First-principles data

hexagonal InAlO3 (P6_3/mmc); GGA-PBE; ΔEf -2.2 eV/atom
orthorhombic K2Ga2GeAs4 (Ibam); r2SCAN meta-GGA; ΔEf -0.5 eV/atom
tetragonal CaCoC (P4_2/mmc); r2SCAN meta-GGA; ΔEf 0.1 eV/atom
cubic VMnFeSi (F-43m); r2SCAN meta-GGA; ΔEf -0.4 eV/atom
tetragonal BaPbTi2O6 (P4mm); r2SCAN meta-GGA; ΔEf -3.0 eV/atom
monoclinic LiFeGe2O6 (C2/c); r²SCAN+U; ΔEf -1.9 eV/atom
Li8Ta8OS15 (Cm); r2SCAN meta-GGA; ΔEf -1.5 eV/atom
orthorhombic CsAuO2 (Cmcm); r2SCAN meta-GGA; ΔEf -0.9 eV/atom
cubic Ti6RhIr (Pm-3); GGA-PBE; ΔEf -0.5 eV/atom
LaIr4Sn12 (Im-3); r2SCAN meta-GGA; ΔEf -0.2 eV/atom
tetragonal Cs2NaTeBr6 (I4/mmm); r²SCAN+rVV10; ΔEf -1.3 eV/atom
TiO2 (Pnma); r²SCANh; ΔEf -3.3 eV/atom; vs measured: TiO2 (phase not stated): formation enthalpy = -944.7 kJ/mol (298 K)
cubic Sc3PbC (Pm-3m); GGA-PBE; ΔEf -0.7 eV/atom
orthorhombic ScTi2Cu2Si3 (Cmcm); GGA-PBE; ΔEf -0.6 eV/atom
tetragonal Tl4SnS4 (P-42_1c); r²SCAN+rVV10; ΔEf -0.5 eV/atom
Mn2CrF6 (P21/c); r²SCAN+U; ΔEf -2.8 eV/atom